| Formula | Symmetry | System | Theory | Remark | Result |
|---|---|---|---|---|---|
| monoclinic O$_{8}$PbSn$_{3}$ | P2, monoclinic | wavelength: 355, thickness: 2000, diameter: 50, bias: 3, gap: HSE06, bands: semilocal | AMSET (on r2SCAN's bands) | - | mobility of electrons in the photodiode 327.5 cm²/(V s); mobility of holes in the photodiode 2.4 cm²/(V s) |
| monoclinic InSeTe | P2$_{1}$/c, monoclinic | - | AMSET (on HSE06's bands) | - | mobility of electrons in the photodiode 138.0 cm²/(V s); mobility of holes in the photodiode 52.8 cm²/(V s) |
| zinc blende indium phosphide | F$\bar{4}$3m, cubic | wavelength: 670, thickness: 2000, diameter: 20, bias: 3, gap: HSE06, bands: semilocal, shift: 0.35 | AMSET (on r2SCAN's bands) | with an input set by hand | mobility of electrons in the photodiode 3085.5 cm²/(V s); mobility of holes in the photodiode 137.3 cm²/(V s) |
| tetragonal MgSnN$_{2}$ (magnesium tin nitride) | P$\bar{4}$m2, tetragonal | wavelength: 470, thickness: 500, diameter: 20, bias: 1.2, gap: HSE06, bands: semilocal, hole mobility: 51 | AMSET (on r2SCAN's bands) | with an input set by hand | mobility of electrons in the photodiode 1345.4 cm²/(V s) |
| orthorhombic AlAs$_{3}$AuLi$_{3}$Zn | C222$_{1}$, orthorhombic | wavelength: 780, thickness: 2500, diameter: 30, bias: 5, gap: HSE06, bands: semilocal | AMSET (on r2SCAN's bands) | - | mobility of electrons in the photodiode 1032.6 cm²/(V s); mobility of holes in the photodiode 129.8 cm²/(V s) |
| orthorhombic Hf$_{3}$N$_{2}$O$_{3}$ | Cmcm, orthorhombic | wavelength: 248, thickness: 2000, diameter: 50, bias: 3, gap: HSE06, bands: semilocal, shift: 0.26 | AMSET (on r2SCAN's bands) | with an input set by hand | mobility of electrons in the photodiode 40.7 cm²/(V s); mobility of holes in the photodiode 41.7 cm²/(V s) |
| MgZnGe2As4 | I-4 | wavelength: 670, thickness: 2500, diameter: 30, bias: 5, gap: HSE06, bands: semilocal | AMSET (on r2SCAN's bands) | - | mobility of electrons in the photodiode 4398.7 cm²/(V s); mobility of holes in the photodiode 438.7 cm²/(V s) |
| rhombohedral BiCdO$_{3}$ | R3, rhombohedral | wavelength: 430, thickness: 400, diameter: 20, bias: 0.8, gap: HSE06, bands: semilocal, shift: 0.12 | AMSET (on r2SCAN's bands) | with an input set by hand | mobility of electrons in the photodiode 29.3 cm²/(V s); mobility of holes in the photodiode 7.2 cm²/(V s) |
| rhombohedral Bi$_{2}$Se$_{4}$Sr | R$\bar{3}$m, rhombohedral | - | AMSET (on HSE06's bands) | - | mobility of electrons in the photodiode 121.6 cm²/(V s); mobility of holes in the photodiode 27.6 cm²/(V s) |
| orthorhombic AlGaO$_{4}$Zn | Imma, orthorhombic | wavelength: 213, thickness: 1000, diameter: 30, bias: 2, gap: HSE06, bands: semilocal | AMSET (on r2SCAN's bands) | - | mobility of electrons in the photodiode 269.7 cm²/(V s); mobility of holes in the photodiode 16.0 cm²/(V s) |
| cubic CsGeCl$_{3}$ (cesium germanium chloride) | I$\bar{4}$3m, cubic | wavelength: 430, thickness: 500, diameter: 20, bias: 1.2, gap: HSE06, bands: semilocal | AMSET (on r2SCAN's bands) | - | mobility of electrons in the photodiode 21.6 cm²/(V s); mobility of holes in the photodiode 54.1 cm²/(V s) |
| monoclinic GaLaO$_{6}$SnSr | P2$_{1}$, monoclinic | wavelength: 248, thickness: 2000, diameter: 50, bias: 3, gap: HSE06, bands: semilocal, shift: 0.2 | AMSET (on r2SCAN's bands) | with an input set by hand | mobility of electrons in the photodiode 75.6 cm²/(V s); mobility of holes in the photodiode 5.3 cm²/(V s) |
| Hg3CdBr8 | R-3m | wavelength: 355, thickness: 2000, diameter: 50, bias: 3, gap: HSE06, bands: semilocal | AMSET (on r2SCAN's bands) | - | mobility of electrons in the photodiode 30.1 cm²/(V s); mobility of holes in the photodiode 2.1 cm²/(V s) |
| cubic zirconium tungstate | P2$_{1}$3, cubic | wavelength: 193, thickness: 1200, diameter: 40, bias: 3, gap: HSE06, bands: semilocal | AMSET (on r2SCAN's bands) | - | mobility of electrons in the photodiode 3.2 cm²/(V s); mobility of holes in the photodiode 1.0 cm²/(V s) |
| Y3CNS | P3m1 | wavelength: 850, thickness: 600, diameter: 5, bias: 1.2, gap: HSE06, bands: hse06 | AMSET (on HSE06's bands) | - | mobility of electrons in the photodiode 256.8 cm²/(V s); mobility of holes in the photodiode 52.2 cm²/(V s) |